crystal  case  method  remark  result
substitutional vanadium at the Mo site with an adjacent H adatom in free-standing monolayer 2H-MoS₂  -  rev-vdW-DF2  not checked against measurements  pair binding energy for neutral defects (positive means attraction) 1.55 eV
Si–H bond scission by HF(aq) in the Si(SiH₃)(OH)₂–H cluster model of Si  3 additional explicit water molecules, 1 M etchant, associative mechanism  r²SCAN-D4/SMD//B3LYP-D4  this method missed its lab check  largest free energy barrier at 25 °C measured from the reactants or any preceding minimum 46.7 kJ/mol; base-10 logarithm of the per-bond Eyring rate in s⁻¹ at 25 °C and an etchant concentration of 1 mol L⁻¹ 4.6
an extra Si atom in amorphous Ti47N33O20  relaxed from the largest voids, mean over sites  r2SCAN  not checked against measurements; a learned potential made the glass  heat of solution relative to bulk Si 1.15 eV
zircon-type HfSiO₄  F–vacancy defect pair (F_O–V_Hf), minimum-energy configuration at every charge state  r2SCAN  not checked against measurements  Ω_rel for q = -1 with EF at the valence-band maximum 4.3 Å^3; trace of the relaxation volume tensor for q = -1, EF at the CBM 0.3 Å^3; sensitivity of the defect formation energy to biaxial tensile strain in the (001) plane, charge state -1, electron chemical potential at the VBM -20 meV/%; rate of change of the formation energy with uniaxial-stress tensile strain along [100], q = -1, Fermi energy at the valence band edge, lowest value over orientations -69 meV/%; maximum strain derivative of the defect formation energy over orientations, uniaxial tension along [100], charge state -1, Fermi level at the VBM 50 meV/%
gas-phase dissociative electron attachment e⁻ + SbEtCl2 → SbCl2 + C2H5⁻  -  CCSD(T)//ωB97X-D3(BJ)  not checked against measurements  thermochemical threshold at 0 K 2.65 eV
CH₃CH(CH)NC(CH₃)N* dissociation to CH₃CH(C)NC(CH₃)N* + H* at the (0001) surface of cobalt  -  rev-vdW-DF2  this method missed its lab check  forward barrier Ea,fwd, referenced to the adsorbed reactant 0.53 eV
amorphous Si3N4 with 4.3 NH2 and 4.3 NH per nm²  benzenethiol adsorbed, 1.16 nm² cell  transition-state theory on HSE06-D3(BJ)//r²SCAN+rVV10  not checked against measurements; one patch of a glass that a learned potential made; the slab has a lower form  activation energy for molecular desorption from the Arrhenius equation at 250 °C 0.86 eV; log10 of the rate constant for non-dissociative desorption in s⁻¹ at 150 °C 7.0; log10 of the rate constant for non-dissociative desorption in s⁻¹ at 250 °C 8.9; log10 of the rate constant for non-dissociative desorption in s⁻¹ at 350 °C 10.2; log10 of the rate constant for non-dissociative desorption in s⁻¹ at 450 °C 11.2
4H-SiC  Mg–vacancy defect pair (Mg_Si–V_C), 4H crystal, complex on hexagonal (h) silicon and cubic (k) carbon sites, Q = +1, electron spin 1/2, roughly C1 geometry  PBEsol on HSE06 geometries  -  spin population summed over all C atoms 0.86 electrons; spin population summed over all Mg atoms 0.05 electrons; spin population summed over all Si atoms 0.09 electrons
thermal ALD of Rh on Rh(111) using sequential exposures to Rh(acac)(CO)₂, O₂ and NH₃  doses: 10 Pa for 2 s then 100 Pa for 10 s then 100 Pa for 10 s, with 5 s purges, acac: acetylacetonate  a mean-field microkinetic model on rev-vdW-DF2 (worse than guessing on published processes)  this model missed its lab check; depends on steps whose barriers are unknown; the model has no sink for the precursor's carbon, so any that stays limits growth; rests on which adsorbates are assumed to crowd each other; the precursor may go on decomposing, so the real window may end far lower; the film may be impure  minimum ALD-window substrate temperature (50–400 °C scanned) 125 °C
amorphous InGaZnO4 with 6.9 OH per nm²  C atom (in C2H6Ga; bonded to 3 H and Ga; one of 2 alike) of reacted GaMe3 (split into C2H6Ga (on O) and CH3 (on Ga)), coverage 0.86 per nm²  PBEsol ΔSCF on r²SCAN+rVV10 geometries  not checked against measurements; one small patch, and a learned potential made the glass; the surface is metastable, as it has a lower form; other products may be lower  ΔEB(C 1s) relative to gas-phase TMGa (C bound to 3 H and Ga) -1.03 eV
the aqueous cleavage of the Si-N bond of Si(NH2)2(OH)-NHSiH3 (a cluster model of silicon nitride) by acid hydrolysis with H3O⁺  no further explicit waters, etchant at 1 mol/L, associative path  LC-ωPBE-D3(BJ)/SMD//B3LYP-D4  this method missed its lab check; with so few waters the separated reactants lie too high, so the etchant seems too reactive  Gibbs free energy of the product complex relative to the separated reactants at 25 °C -115.8 kJ/mol
amorphous oxide of In and Zn in the atomic ratio 1:2  H atom (of a hydroxyl; nearest O at 0.969 and 2.71 Å; its O has Zn at 1.99 Å (which has 4 O), Zn at 2.04 Å (4 O), Zn at 2.06 Å (4 O)) at interstitial H (charge -1; as a hydroxyl; nearest metals Zn at 2.5 Å, Zn at 2.5 Å, In at 2.5 Å, Zn at 2.6 Å and Zn at 2.8 Å)  LAK on r²SCAN geometries  such values missed their lab check, which had only other elements; a learned potential made the glass; metals trap two of the electrons, and in HSE06 such forms are almost never as stable as charge +1  ²H NMR quadrupolar coupling parameter C_Q 0.291 MHz; asymmetry parameter η of the electric field gradient tensor 0.04